Computed values

Task: estimate the r2SCAN result for Cs₄Au₇Sn₂ [R3̄m].
Answer: mean Bader charge (Cs) 0.76 e, mean Bader charge (Au) -0.53 e and mean Bader charge (Sn) 0.32 e

Task: estimate the r2SCAN+U result for LaCuZnFeO₆ [Pc].
Answer: elastic constant (C44) 35.0 GPa, elastic constant (C55) 72.2 GPa, elastic constant (C66) 24.8 GPa, elastic constant (C15) -48.0 GPa, elastic constant (C25) -16.9 GPa and elastic constant (C35) -12.8 GPa

Q: What does r2SCAN give for Mg₃TiIr₂ [Fd3̄m]?
A: The states at Fermi level with spin-orbit coupling is 0.38 per eV per atom and the cohesive energy with spin-orbit coupling is 4.34 eV/atom.

Task: estimate the r2SCAN+U result for Fe₁₁TiO₁₆ [Pnnm].
Answer: energy above hull 4 meV/atom and density 5.04 g/cm³